- Y8C3NSe3 [R-3m, #166]: DFT-r2SCAN elastic tensor component C11 194 GPa, elastic tensor component C12 55.8 GPa, elastic tensor component C13 54.1 GPa, elastic tensor component C33 174 GPa, elastic tensor component C44 72.7 GPa, elastic tensor component C14 -15.3 GPa
- AgNbS4 [P1, #1]: DFT-r2SCAN elastic tensor component C24 1.7 GPa, elastic tensor component C25 -8.9 GPa, elastic tensor component C26 -10.9 GPa, elastic tensor component C34 -4.9 GPa, elastic tensor component C35 -12.5 GPa, elastic tensor component C36 -1.9 GPa
- TiFe6Si5 [Immm, #71]: DFT-r2SCAN elastic tensor component C44 158 GPa, elastic tensor component C55 184 GPa, elastic tensor component C66 160 GPa
- BaZrGe2O7 [C2, #5]: DFT-r2SCAN elastic tensor component C46 17.9 GPa
- TaNb2Te6 [C2/m, #12]: r²SCAN+rVV10 elastic tensor component C11 50.2 GPa, elastic tensor component C12 28.2 GPa, elastic tensor component C13 22.9 GPa, elastic tensor component C22 105 GPa, elastic tensor component C23 23.3 GPa, elastic tensor component C33 107 GPa
- In2Ti2O7 [C2/m, #12]: DFT-r2SCAN elastic tensor component C44 42.9 GPa, elastic tensor component C55 51.1 GPa, elastic tensor component C66 47.7 GPa, elastic tensor component C15 2.8 GPa, elastic tensor component C25 21.7 GPa, elastic tensor component C35 -1.8 GPa
- Ba6As3O2 [I4/mmm]: r²SCAN+rVV10 elastic tensor component C11 59.9 GPa, elastic tensor component C12 37.3 GPa, elastic tensor component C13 27.2 GPa, elastic tensor component C33 69.5 GPa, elastic tensor component C44 13.7 GPa, elastic tensor component C66 26.8 GPa
- CaNi2Al8 [Pbam, #55]: DFT-r2SCAN elastic tensor component C44 70.1 GPa, elastic tensor component C55 68.6 GPa, elastic tensor component C66 61.0 GPa
- LuIrSn [P-62m]: DFT-r2SCAN elastic tensor component C11 220 GPa, elastic tensor component C12 101 GPa, elastic tensor component C13 117 GPa, elastic tensor component C33 143 GPa, elastic tensor component C44 66.9 GPa
- BaNbO(IO3)5 [Cc]: DFT-r2SCAN elastic tensor component C46 0.0 GPa
- quadruple perovskite SrCu3Ru4O12: DFT-r2SCAN elastic tensor component C11 418 GPa, elastic tensor component C12 142 GPa, elastic tensor component C44 82.7 GPa
- Pa2C2S [C2/c]: DFT-r2SCAN elastic tensor component C46 -31.2 GPa
- Co5RuAl6 [Cmmm, #65]: DFT-r2SCAN elastic tensor component C44 153 GPa, elastic tensor component C55 154 GPa, elastic tensor component C66 116 GPa
- LaRuC2 [Amm2, #38]: DFT-r2SCAN elastic tensor component C11 192 GPa, elastic tensor component C12 63.6 GPa, elastic tensor component C13 97.5 GPa, elastic tensor component C22 355 GPa, elastic tensor component C23 168 GPa, elastic tensor component C33 274 GPa
- La2Ga4Al3 [Cmce]: DFT-r2SCAN elastic tensor component C11 141 GPa, elastic tensor component C12 42.0 GPa, elastic tensor component C13 35.0 GPa, elastic tensor component C22 138 GPa, elastic tensor component C23 36.8 GPa, elastic tensor component C33 153 GPa
- ScMg16Al12 [I-43m]: DFT-r2SCAN elastic tensor component C11 104 GPa, elastic tensor component C12 32.8 GPa, elastic tensor component C44 18.3 GPa
- ordered Mg0.8Zn0.2In [P-1, #2]: DFT-r2SCAN elastic tensor component C45 -1.0 GPa, elastic tensor component C46 -1.9 GPa, elastic tensor component C56 -3.2 GPa
- Mn3(PO4)2 (manganese(II) phosphate) [P21/c, #14]: r²SCAN+U elastic tensor component C11 143 GPa, elastic tensor component C12 57.9 GPa, elastic tensor component C13 73.4 GPa, elastic tensor component C22 168 GPa, elastic tensor component C23 65.3 GPa, elastic tensor component C33 133 GPa
- Nb2TeSe3 [P3m1]: r²SCAN+rVV10 elastic tensor component C11 137 GPa, elastic tensor component C12 45.6 GPa, elastic tensor component C13 12.1 GPa, elastic tensor component C33 40.2 GPa, elastic tensor component C44 11.6 GPa, elastic tensor component C14 -0.9 GPa
- NdCu4Ag [F-43m, #216]: DFT-r2SCAN elastic tensor component C11 165 GPa, elastic tensor component C12 85.2 GPa, elastic tensor component C44 34.1 GPa
- NbFeRh6 [P4/mmm, #123]: DFT-r2SCAN elastic tensor component C11 469 GPa, elastic tensor component C12 112 GPa, elastic tensor component C13 195 GPa, elastic tensor component C33 391 GPa, elastic tensor component C44 183 GPa, elastic tensor component C66 94.3 GPa
- Mn2Al5 [P63/mmc, #194]: DFT-r2SCAN elastic tensor component C11 193 GPa, elastic tensor component C12 63.1 GPa, elastic tensor component C13 52.9 GPa, elastic tensor component C33 207 GPa, elastic tensor component C44 84.2 GPa
- BaMg2Se3 [Immm, #71]: r²SCAN+rVV10 elastic tensor component C44 35.1 GPa, elastic tensor component C55 19.4 GPa, elastic tensor component C66 28.7 GPa
- claudetite I (arsenic trioxide): r²SCAN+rVV10 elastic tensor component C11 81.6 GPa, elastic tensor component C12 4.3 GPa, elastic tensor component C13 5.3 GPa, elastic tensor component C22 38.3 GPa, elastic tensor component C23 16.0 GPa, elastic tensor component C33 35.4 GPa